First-principles data

[r2SCAN] Sc2OsTl (P4/mmm, #123): electronic density of states N(EF) with SO coupling = 0.29 per eV per atom
[r2SCAN+rVV10] KPbBi (Imm2): electronic density of states N(EF) with SO coupling = 0.18 per eV per atom